First-principles data

Within r²SCAN+D3(BJ), a (112̄0)-oriented surface of TiCsO₆I (space group P312, #149) (5.2 Å thick film) is found to have a surface energy of 0.6 J/m2.